First-principles data

Cs<sub>2</sub>Sb<sub>4</sub>S<sub>7</sub> in C2/c, No. 15 by phonons at Γ and the response to a field (r2SCAN+rVV10) -> AMSET input static dielectric constant ε<sub>0</sub> 22.6, effective polar-mode energy E<sub>po</sub> 20 meV
Al<sub>4</sub>C<sub>2</sub>SeS in P3m1, No. 156 by HSE -> calculated E<sub>g</sub>^dir 3.95 eV, calculated SOC-corrected band gap 3.21 eV
FeCu<sub>2</sub>O<sub>4</sub> in Imma, No. 74 by r2SCAN+U -> phonon mean free path at 50% cumulative lattice thermal conductivity at 300 K (BTE, r2SCAN+U) 65.8 nm, relative weight of four-phonon processes in the scattering of heat-conducting phonons at 300 K (r2SCAN+U Boltzmann transport) 8.9 %
InNaTe<sub>2</sub> in I4/mcm, No. 140 by r2SCAN+rVV10 -> formation energy -0.73 eV per atom
Sn<sub>2</sub>Pt<sub>2</sub>Sr<sub>3</sub> in Pbcm, No. 57 by r2SCAN, from the optical spectrum -> conduction-electron plasma energy 1.92 eV
Mo<sub>4</sub>GaS<sub>8</sub> (100) surface in F-43m, No. 216 by r²SCAN -> ionization energy 5.28 eV
Sn<sub>5</sub>Sr<sub>3</sub>O<sub>12</sub> in Ia-3d, No. 230 by r²SCAN -> D<sub>calc</sub> 5.78 g/cc, energy above the convex hull of competing phases 148 meV per atom, E<sub>coh</sub> 4.92 eV per atom, total DOS at the Fermi energy 0.08 per eV per atom
stannite-type CZGeS, gap: HSE06, wavelength: 589, thickness: 500 by r2SCAN with independent particles and HSE06's gap, where absorption reaches 1 per μm -> optical absorption edge taken at α = 1 μm⁻¹ 1.74 eV